Calculations on Sn₆H₁₆O₄P₂ [P1̄] with LDA (remark: doubtful: it includes the strain energy of another functional's geometry) yield a ΔEf of -0.31 eV atom⁻¹. Calculations on Sc2Au4Cd3 [P-3m1] with SOGGA yield a ΔEf of -0.50 eV atom⁻¹.